DFT results

Compound  Symmetry  Case  Theory  Remark  Result
tetragonal AlInAg2Te4  I-4  -  PBEsol  -  E_form -0.3 eV per atom
monoclinic Cu4SrBa3Sb4  C2/m  -  r2SCAN  -  density 6.031 g/cm3; average nearest-neighbor distance ⟨dNN⟩ 2.925 Å; a-axis lattice constant 20.45 Å; length of lattice vector b 4.575 Å; cell parameter along the c axis 7.924 Å; conventional unit-cell parameter β 112.8 °
rhombohedral AlPd2Fe2  R-3m  -  PBEsol  -  polycrystalline transverse sound velocity 2.370 km s⁻¹; θD from the mean sound velocity 337.0 K
LiAu5Al  P4/mmm  -  HSE06  -  calculated E_gap 0.0 eV
HgBe2SSe2  P3m1  -  LDA  -  E_form -0.6 eV per atom
trigonal AuInSb2  P3m1  keeping the InGaSb2 lattice  LDA  -  DOS near EF (about ±0.2 eV) 0.815 states/eV per atom; average band velocity magnitude at EF 4.580 10⁵ m/s
orthorhombic Rh2BaGeAs  Fmm2  -  r2SCAN  -  DOS near EF (about ±0.4 eV) 0.469 states/eV per atom
monoclinic Y2SrF8  C2/m  uniaxial strain ε = -1% along [001]  HSE06  -  calculated Eg (direct) 9.470 eV
cubic Pb4GeSn3  P-43m  -  rev-vdW-DF2  -  DOS near EF (about ±0.2 eV) 0.188 states/eV per atom
rhombohedral Co4Ir  R-3m  -  r2SCAN  -  a-axis lattice constant 2.586 Å; cell parameter along the c axis 30.76 Å; density 11.97 g/cm3; average nearest-neighbor distance ⟨dNN⟩ 2.499 Å
tetragonal Sc3CaBa4Sb4  I-42m  -  PBEsol  -  volume per atom 33 Å3/atom
BaCa8AsP5  P1  -  r2SCAN  -  E_form -1.3 eV per atom
Nb3IrNi2  P4/mmm  on the lattice of Nb3IrPt2  PBEsol  -  DOS near EF (about ±0.2 eV) 1.020 states/eV per atom
tetragonal InTaMg2  P4/mmm  -  SOGGA11  -  calculated E_gap 0.0 eV
triclinic AlAgCOCl4  P-1  -  r2SCAN-L  doubtful: it includes the strain energy of another functional's geometry  E_form -1.2 eV per atom
rhombohedral MgSrSe2  R-3m  (0001) in-plane biaxial strain of +1.5%, no out-of-plane cell relaxation  PBEsol  -  energy relative to the unstrained structure 4.046 meV atom⁻¹; average in-plane stress (tensile positive) 1.756 GPa
tetragonal GaZn2AgTe4  I-42m  -  r2SCAN  -  a-axis lattice constant 6.232 Å; cell parameter along the c axis 12.19 Å; density 5.742 g/cm3; average nearest-neighbor distance ⟨dNN⟩ 2.658 Å
wurtzite beryllium monoxide  P63mc  uniaxial strain ε = +3.6% along [1-100]  SevenNet-0 (machine-learned potential)  -  energy relative to the unstrained structure 9.384 meV atom⁻¹; longitudinal stress in uniaxial tension (+) or compression (−) 11.85 GPa
rhombohedral ZnCd4SeTe4  R3m  -  PET-OMat-S (machine-learned potential)  -  Hill shear modulus 14.42 GPa; E_Hill 38.29 GPa; elastic tensor component C11 59.59 GPa; elastic tensor component C12 26.86 GPa; elastic tensor component C13 23.62 GPa; elastic tensor component C33 65.44 GPa
cubic PtCuY2  Fm-3m  -  OFR2  -  volume per atom 20 Å3/atom
In2GaAlSb4  Pm  -  HSE06  -  volume per atom 32 Å3/atom
orthorhombic AuLaSi  Pmma  -  HSE06  -  DOS near EF (about ±0.2 eV) 0.481 states/eV per atom
monoclinic ZrHfCa2Sb2P2  P2/m  -  LDA  -  DOS near EF (about ±0.4 eV) 0.216 states/eV per atom
hexagonal IrKO2  P63/mmc  -  PBEsol  -  incompressibility 130 GPa